| Compound | Space group | Method | L* value | Color coordinate a* | CIELAB b* | CIELAB chroma C* |
|---|---|---|---|---|---|---|
| LaCrMnC2 | I-4m2 | DFT (r2SCAN) | 75 | -1 | 7 | 8 |
| TaNb<sub>2</sub>Mo intermetallic | I4/mmm, No. 139 | DFT (r2SCAN) | 79 | 2 | -1 | 3 |
| YIrGaAl<sub>4</sub> intermetallic | P4/mmm, No. 123 | DFT (r2SCAN) | 76 | -1 | -2 | 2 |
| calcium rhodium phosphide CaRh<sub>5</sub>P<sub>2</sub> | Immm, No. 71 | DFT (r2SCAN) | 79 | 3 | 1 | 3 |